Computed values

Task: estimate the phonons alone in r2SCAN, at 300 K result for Ti2GeN in P63/mmc.
Answer: electron mean free path λ at 300 K (r2SCAN) 5.6 nm

Q: What does phonons alone in r2SCAN, at 300 K give for tetragonal RbPdP in P4/nmm (remark: relaxed again to a c axis 7% longer than its try's)?
A: The electron mean free path λ at 300 K (r2SCAN) is 4.1 nm.

Task: estimate the phonons alone in r2SCAN, at 300 K result for tetragonal KCu$_2$S$_2$ in I4/mmm.
Answer: electron mean free path λ at 300 K (r2SCAN) 4.6 nm

Q: What does phonons alone in r2SCAN, at 300 K give for cubic ZrGa$_3$ in Pm$\bar{3}$m?
A: The electron mean free path λ at 300 K (r2SCAN) is 6.7 nm.

Q: What does phonons alone in r2SCAN, at 300 K give for YbCu2Si2 in I4/mmm?
A: The electron mean free path λ at 300 K (r2SCAN) is 15.8 nm.

Task: estimate the phonons alone in r2SCAN, at 300 K result for KCu6Se5 in P-4m2.
Answer: electron mean free path λ at 300 K (r2SCAN) 3.9 nm

Task: estimate the phonons alone in r2SCAN, at 300 K result for Ni2AlSi in P4/mmm.
Answer: electron mean free path λ at 300 K (r2SCAN) 18.5 nm

Q: What does phonons alone in r2SCAN, at 300 K give for orthorhombic CaGa$_2$ in Imma?
A: The electron mean free path λ at 300 K (r2SCAN) is 10.3 nm.

Task: estimate the phonons alone in r2SCAN, at 300 K result for tetragonal ThGa$_2$ in I4$_1$/amd.
Answer: electron mean free path λ at 300 K (r2SCAN) 29.9 nm

Q: What does phonons alone in r2SCAN, at 300 K give for cubic Sc$_2$RuPd in Fm$\bar{3}$m?
A: The electron mean free path λ at 300 K (r2SCAN) is 36.4 nm.

Task: estimate the phonons alone in r2SCAN, at 300 K result for rock-salt lutetium monosulfide.
Answer: electron mean free path λ at 300 K (r2SCAN) 3.6 nm

Q: What does phonons alone in r2SCAN, at 300 K give for tetragonal SrNi$_2$P$_2$ in I4/mmm?
A: The electron mean free path λ at 300 K (r2SCAN) is 3.9 nm.

Task: estimate the phonons alone in r2SCAN, at 300 K result for tetragonal LaPt$_2$Be$_2$C in I4/mmm.
Answer: electron mean free path λ at 300 K (r2SCAN) 20.1 nm

Task: estimate the phonons alone in r2SCAN, at 300 K result for cubic Os$_2$TiAl in Fm$\bar{3}$m.
Answer: electron mean free path λ at 300 K (r2SCAN) 6.3 nm

Q: What does phonons alone in r2SCAN, at 300 K give for TaNbS in P4/nmm?
A: The electron mean free path λ at 300 K (r2SCAN) is 4.2 nm.

Q: What does phonons alone in r2SCAN, at 300 K give for tetragonal SrZn$_2$Al$_2$ in I4/mmm?
A: The electron mean free path λ at 300 K (r2SCAN) is 12.9 nm.